Calculated properties

sanguite (potassium copper trichloride); r²SCAN+rVV10; mean K on-site force constant: 29 N/m; mean Cu on-site force constant: 131 N/m; mean Cl on-site force constant: 72 N/m
BaZn2(BO3)2 (P212121); r²SCAN; mean Ba on-site force constant: 84 N/m; mean Zn on-site force constant: 199 N/m; mean B on-site force constant: 613 N/m; mean O on-site force constant: 321 N/m
chenite Pb4Cu(SO4)2(OH)6; r²SCAN; mean Pb on-site force constant: 107 N/m; mean Cu on-site force constant: 225 N/m; mean H on-site force constant: 269 N/m; mean S on-site force constant: 1159 N/m; mean O on-site force constant: 341 N/m
ZnIn2SnSb4 (I-42m); r²SCAN+rVV10; mean Zn on-site force constant: 85 N/m; mean In on-site force constant: 116 N/m; mean Sn on-site force constant: 133 N/m; mean Sb on-site force constant: 132 N/m